Simulation summary

- Nb3Al2 in P4/mbm: r²SCAN absorption of a small sphere in water (400 to 700 nm) 12 μm²/μm³, absorption of a small sphere in water (700 to 1350 nm) 5.3 μm²/μm³
- Ti2CrIr2PdAl2 in P-4m2: r²SCAN absorption of a small sphere in water (400 to 700 nm) 10 μm²/μm³, absorption of a small sphere in water (700 to 1350 nm) 5.5 μm²/μm³
- LaCoCuGe2 in I-4m2: r²SCAN absorption of a small sphere in water (400 to 700 nm) 16 μm²/μm³, absorption of a small sphere in water (700 to 1350 nm) 6.6 μm²/μm³
- RbRhIrSb2 in I-4m2: r2SCAN+rVV10 absorption of a small sphere in water (400 to 700 nm) 17 μm²/μm³, absorption of a small sphere in water (700 to 1350 nm) 5.8 μm²/μm³
- La2YIn in P4/mmm: r²SCAN absorption of a small sphere in water (400 to 700 nm) 19 μm²/μm³, absorption of a small sphere in water (700 to 1350 nm) 3.9 μm²/μm³
- La6Ru2Zn in C2/m: r²SCAN absorption of a small sphere in water (400 to 700 nm) 14 μm²/μm³, absorption of a small sphere in water (700 to 1350 nm) 4.5 μm²/μm³
- Ca3Pd3Ga2 in Cmcm: r²SCAN absorption of a small sphere in water (400 to 700 nm) 31 μm²/μm³, absorption of a small sphere in water (700 to 1350 nm) 4.3 μm²/μm³
- Sc2PdAl6 in P-3m1: r²SCAN absorption of a small sphere in water (400 to 700 nm) 14 μm²/μm³, absorption of a small sphere in water (700 to 1350 nm) 4.4 μm²/μm³
- LaRhAu2 in I4/mmm: r²SCAN absorption of a small sphere in water (400 to 700 nm) 12 μm²/μm³, absorption of a small sphere in water (700 to 1350 nm) 3.9 μm²/μm³
- SnSiP3 in Pnma: r²SCAN absorption of a small sphere in water (400 to 700 nm) 9.7 μm²/μm³, absorption of a small sphere in water (700 to 1350 nm) 3.7 μm²/μm³
- BaLaMn2Se5 in P4/mmm: r2SCAN+rVV10 absorption of a small sphere in water (400 to 700 nm) 7.3 μm²/μm³, absorption of a small sphere in water (700 to 1350 nm) 4.5 μm²/μm³
- SrYNi2Ge4 in Amm2: r²SCAN absorption of a small sphere in water (400 to 700 nm) 17 μm²/μm³, absorption of a small sphere in water (700 to 1350 nm) 8.8 μm²/μm³